{"compound": "Ga vacancy near the interface between SiO₂ and GaN(11̄00)", "system": "4.3 Å deep in GaN, measured from interface 2, 4-fold coordinated by N", "method": "HSE06", "remark": "one site in one model; a metastable level; the defect moves or rebonds away from this site; this method missed its lab check; includes rebonding", "ε_vert(+1→0) − E_VBM(GaN) [eV]": 3.48, "reorganization energy in the final charge state, q = +1 → 0 [eV]": 2.58, "ε_vert(0→+1) − E_VBM(GaN) [eV]": 0.13, "reorganization energy in the final charge state, q = 0 → +1 [eV]": 0.77, "mass-weighted atomic displacement on charge capture or emission, ΔQ (+1/0) [amu^½ Å]": 13.2}